formula	symmetry	case	theory	computed E_gap (HOMO-LUMO) [eV]
W2Mo2S3Te5	Pm	neutral Te-on-W antisite (next to 6 Te), 24-atom cell	rev-vdW-DF2	0.000